Computed values

When Cd substituting for Zn in Y2Co2Zn (space group P4/mbm) (1 in 6) is calculated with r²SCAN (remark: doubtful: the cells may be in different spin or electronic states, so their differences needn't come from the stated change), the density of states within about 0.4 eV of the Fermi level is 0.822 states/eV per atom.

When the (001) Li2O surface (space group P42/mnm, no. 136) (thickness t = 13.8 Å) is calculated with HISS, the ionization energy is 6.39 eV.

When Ta4Nb4Cr12Co3Ni (space group C2/m, no. 12) is calculated with r²SCAN, the density of states within about 0.4 eV of the Fermi level is 0.901 states/eV per atom, the spin polarisation near the Fermi level is -8.71 % and the largest spin moment on one atom is 1.572 μB.

We ran PBEsol on Hf2Pt2ZnCd (space group P-1, no. 2) and found that its density of states within about 0.4 eV of the Fermi level is 0.412 states/eV per atom and its energy of mixing from HfPtZn and HfPtCd in the Cmcm structure is 8.322 meV/atom.

When InAlAsSb (space group R3m, no. 160) is calculated with HISS, the calculated smallest direct gap is 0.633 eV.

We ran DD-r²SCANH on a neutral As-on-Sb antisite (next to 4 Al) in InAl3AsSb3 (space group Pm) (32-atom cell) and found that its calculated widest gap near the Fermi level is 0.950 eV and its calculated gap between filled and empty levels is 0.950 eV.

When Ga4Al4ON7 (space group Cm, no. 8) (distant pair) is calculated with optB88-vdW (remark: doubtful: it includes the strain energy of another functional's geometry), the interaction energy of the pair (negative for attraction) is 0.298 eV.

When Pb4TeSO10 (space group Cm, no. 8) is calculated with r²SCAN+rVV10, the hole mass (harmonic mean over directions) is 1.719 m_e.

We ran v2-sregTM on the (010) Mg8Ag2In surface (space group Imm2, no. 44) (thickness t = 21.3 Å) and found that its work function is 3.80 eV.

When CoNiAs (space group P-62m) is calculated with r²SCAN, the formation energy is -0.09 eV/atom.

In experiments on Zn2SiO4 (willemite, R-3), the band gap is 5.4 eV. When Zn2SiO4 phase II is calculated with HSE06, the calculated widest gap near the Fermi level is 4.736 eV and the calculated gap between filled and empty levels is 4.736 eV.

When substitutional As on the Sn site (As(Sn)) (site 1 of 4) in Si3GeSn2 (space group P3m1, no. 156) (substituted fraction x = 1/12) is calculated with HSE06, the density of states within about 0.4 eV of the Fermi level is 0.159 states/eV per atom.

We ran BLYP on the (100) LaCuCoP2 surface (space group I-4m2, no. 119) (thickness t = 7.9 Å) (remark: doubtful: it includes the strain energy of another functional's geometry) and found that its surface energy is 0.76 J/m2.

We ran AM05 on Ti8C4N3O (space group R-3m, no. 166) and found that its density of states within about 0.4 eV of the Fermi level is 0.339 states/eV per atom.

We ran HSE06 on PbAlO3 (space group Pm-3m, no. 221) and found that its bulk modulus is 190 GPa.

We ran mBEEF on TiPd2Zn (space group I4/mmm, no. 139) (remark: doubtful: it includes the strain energy of another functional's geometry) and found that its formation energy is -0.70 eV/atom.

We ran r²SCAN on neutral antisite Zn on the Cd sublattice (Zn(Cd)) (site 2 of 2) in CdZnO2 (space group R3m, no. 160) (supercell of 32 atoms) and found that its mean outward shift of the defect site's first shell of neighbours is -0.177 Å and its largest shift of a host atom is 0.211 Å.

When the (100) surface of Ag3CuIn (space group Pnma) (10.5 Å film) is calculated with r²SCAN+D3(BJ)-ATM, the density of states within about 0.2 eV of the Fermi level is 0.299 states/eV per atom.

When substitutional Ge on the Sn site (Ge(Sn)) (site 1 of 2) in Pd12CuSn3 (space group P4/mmm, no. 123) (substituted fraction x = 1/6) is calculated with PBEsol, the density of states within about 0.4 eV of the Fermi level is 0.674 states/eV per atom.

We ran r²SCAN+SOC on HfPt7 (space group I4/mmm, no. 139) and found that its density of states within about 0.2 eV of the Fermi level is 0.827 states/eV per atom.

We ran HSE06 on Ag3In5Sn (space group Cm) and found that its density of states within about 0.4 eV of the Fermi level is 0.347 states/eV per atom.

We ran rVV10 on Ti3Ni (space group Imm2, no. 44) and found that its density of states within about 0.4 eV of the Fermi level is 1.207 states/eV per atom.

We ran r²SCAN on substitutional P on the Te site (P(Te)) in Sc2Pd8Te (space group P4/mmm, no. 123) (substituted fraction x = 1/4) and found that its density of states within about 0.4 eV of the Fermi level is 0.274 states/eV per atom.

We ran r²SCAN on substitutional P on the Ge site (P(Ge)) (site 5 of 5) in Sn6CGe5 (space group P1, no. 1) (substituted fraction x = 1/10) and found that its substitution energy is 0.03 eV.

We ran PBEsol on a neutral In monovacancy (V(In)) in AuAgIn (space group I4mm, no. 107) (supercell of 27 atoms) and found that its density of states within about 0.4 eV of the Fermi level is 0.319 states/eV per atom.

When a neutral interstitial C atom (C(i)) in In3Sn (space group Pm-3m, no. 221) (supercell of 32 atoms) is calculated with HSEsol (remark: doubtful), the density of states within about 0.4 eV of the Fermi level is 0.425 states/eV per atom.

We ran r²SCAN on the (0001) Pd3AuSn2Sb6 surface (space group R-3, no. 148) (thickness t = 7.5 Å) and found that its calculated band gap is 0.00 eV.

When substitutional Sn on the Ga site (Sn(Ga)) in Hf2GaC (space group R3m, no. 160) (substituted fraction x = 1/7) is calculated with r²SCAN+SOC (remark: doubtful: it includes the strain energy of another functional's geometry), the substitution energy is -0.15 eV.

We ran r²SCAN on a substitutional Bi impurity (Bi(Ti)) (11-fold site) in omega-phase Ti (substituted fraction x = 1/36) and found that its density of states within about 0.4 eV of the Fermi level is 1.071 states/eV per atom.

When substitutional F on the O site (F(O)) (site 2 of 3) in RbTaP2O8 (space group C2/m, no. 12) (substituted fraction x = 1/24) is calculated with PBEsol, the net spin moment of the cell is 1 μB and the largest spin moment on one atom is 0.167 μB.

We ran r²SCANh on substitutional Ag on the Zn site (Ag(Zn)) (site 3 of 4) in BeZn4S3Te2 (space group R3m, no. 160) (6.25% Ag substitution) (remark: doubtful) and found that its calculated widest gap near the Fermi level is 0.964 eV.

We ran r²SCAN+SOC on the (010) Ca3Ir2Ge4 surface (space group C2/m, no. 12) (thickness t = 6.4 Å) (remark: doubtful: so small a gap may close between the k-points) and found that its calculated band gap is 0.04 eV.